Calculated properties

Ti substituting for Ru at the Σ3 (112)[1-10] symmetric tilt grain boundary in CsCl-type RuAl, 1.15 solute atoms/nm²
functional: GGA-PBEsol
remark: not checked against measurements
segregation energy from the same sort of site in bulk RuAl (negative if bound) (most stable site): -0.84 eV